DFT results

HISS predicts that Cu_Ga in CaRh2GaSi (No. 129) (1/6 substitution) has a density of states within about 0.4 eV of the Fermi level of 0.239 states/eV per atom.